Calculated properties

HfTiSi4 in Amm2, (010) surface, 5.4 Å film / PBEsol / calculated bandgap energy 0.0 eV
SnSiO4 in C2221, Cl substituting for O (site 2 of 2), 6.25% Cl / PBE0@PBE / calculated electronic gap between occupied and empty levels 2.192 eV / net spin magnetisation per cell 1 Bohr magnetons / max. atomic spin moment ms 0.251 Bohr magnetons
alpha-CTa₂ in P3̄m1, (112̄0) facet, t_film = 4.6 Å / PBE (remark: doubtful: it includes the strain energy of another functional's geometry) / surface energy 3.4 J/m²
ScGaN2 in Pmmn, (010) surface, 9.0 Å film / PBE / CBM depth below vacuum 2.6 eV
In4As3P in P-43m, Si substituting for P, 1 in 4 / PET-OMat-S+D3(BJ) (machine-learned potential) / energy of substitution 1.3 eV
Si₂GeC in P3m1 / PBE (remark: doubtful: the cell and its end members may not have kept one structure) / mixing energy relative to SiC and SiGe in the P63mc structure 479.3 meV per atom
Ni₃PtSi₄ in Amm2, neutral O in an interstitial position (Oᵢ), pure-element reservoirs, 32-atom supercell / LDA (remark: doubtful: it includes the strain energy of another functional's geometry) / formation enthalpy -1.4 eV
L12 TiZn3 in Pm-3m, (111) surface, 6.7 Å film / PBEsol / E_vac − EF 4.0 eV
WTa in Cmmm / PBEsol / electronic DOS in a window of about ±0.2 eV centered on the Fermi energy 0.677 states/eV per atom / mean Fermi speed 6.961 10⁵ m/s
Ba2Si3Ge in Imm2 / PBEsol / electronic DOS in a window of about ±0.2 eV centered on the Fermi energy 0.316 states/eV per atom
Au₄N₃Br₂Cl in C2 / PBE / E_f 0.8 eV/atom
AlBN₂ in Pmc2₁ / PET-OMat-S (machine-learned potential) / mean atomic volume 8 A^3/atom
α-LiSiNO, neutral N monovacancy (V_N), calculated in a cell of 32 atoms / HSE06@PBE / calculated widest DOS gap near the Fermi level EF 2.302 eV / calculated electronic gap between occupied and empty levels 1.635 eV / net spin magnetisation per cell 1 Bohr magnetons / max. atomic spin moment ms 0.172 Bohr magnetons
GaCu₂BSe₄ in I4̄, (100) facet, t_film = 10.8 Å / PET-MAD-S 1.6+D3(BJ) (machine-learned potential) / surface energy 1.1 J/m²
ordered Hf₀.₂₅Ti₀.₇₅O₂ in C222, S incorporated on the O sublattice (S_O) (site 1 of 3), 1 out of 24 / PBE (remark: doubtful: it includes the strain energy of another functional's geometry) / energy of substitution 4.0 eV
MoCrW₂O₁₂ in Imm2 / r2SCAN / mass per unit volume 5.300 g/cm^3 / mean nearest-neighbour distance 1.767 angstrom / cell length a 7.346 angstrom / cell parameter along the b axis 7.369 angstrom / unit-cell parameter c 8.191 angstrom / average bond length from Mo to its 5 closest atoms 1.854 angstrom
NbVTa₂O₁₀ in Amm2 / PET-OMat-S (machine-learned potential) (remark: doubtful: the cell and its end members may not have kept one structure) / mixing energy relative to Ta₃NbO₁₀ and V₃NbO₁₀ in the Amm2 structure 14.05 meV per atom
Ag₂Na₃Cl₅ in Immm, (010) facet, t_film = 5.5 Å / PBEsol / surface energy 0.2 J/m²
Zn₂Ba₃As₄ in C2/m / optB86b-vdW (remark: doubtful: it includes the strain energy of another functional's geometry) / E_f -0.9 eV/atom
GaCuSTe in Pm, 2D sheet, 2 layers thick / LDA / calculated bandgap energy 0.0 eV
fluorite-type LuH2 in Fm-3m, Ta substituting for Lu, 1 in 8 / optB88-vdW / electronic DOS in a window of about ±0.4 eV centered on the Fermi energy 0.208 states/eV per atom
MoWN in R3m, (112̄0) facet, t_film = 7.2 Å / LDA / electronic DOS in a window of about ±0.2 eV centered on the Fermi energy 0.802 states/eV per atom
alpha-Si₃N₄ in P31c, Sb incorporated on the Si sublattice (Sb_Si) (site 2 of 2), 1 out of 12 / mBJ / net spin magnetisation per cell 1 Bohr magnetons / max. atomic spin moment ms 0.243 Bohr magnetons
monoclinic NaOH in P2₁/m / HSE06 / calculated smallest direct gap 4.836 eV
Ta₂Se in P4/nmm / LDA / electronic DOS in a window of about ±0.4 eV centered on the Fermi energy 0.543 states/eV per atom
SiH in P3̄m1, 2D sheet, 4 layers thick / r2SCAN+D3(BJ) / energy of cleavage 0.2 J/m²
zinc blende GaAs, (110) facet, t_film = 16.1 Å / SCAN (remark: doubtful: it includes the strain energy of another functional's geometry) / surface energy 0.7 J/m² [measured: surface energy 0.86 J/m² (zinc-blende, (110) face)]
ordered Sc₀.₅Al₀.₅N in P3m1, (112̄0) facet, t_film = 6.7 Å / PBEsol / E_vac − E_VBM 4.4 eV
BiClF₂ in P4/mmm / PBEsol / mean atomic volume 27 A^3/atom
Pd6SiGe2 in P-6 / PBEsol / E_f -0.6 eV/atom
InAg₃ in Cmmm, neutral native Ag interstitial (Agᵢ), In-rich chemical potentials, 32 atoms per supercell, biaxial ε∥ = +0.5% in (110) / PBEsol / formation enthalpy 2.2 eV
ZrHfN in Pmn2₁, Ta incorporated on the Zr sublattice (Ta_Zr), 1 out of 8 / r2SCAN / energy of substitution 0.6 eV